We ran vdW-DF-cx on CuBe3Se2Te2 (C2) (remark: doubtful: it includes the strain energy of another functional's geometry) and found that its alloy formation enthalpy from the I-42d parent compounds Be2SeTe and Cu2SeTe is 44.16 meV/atom.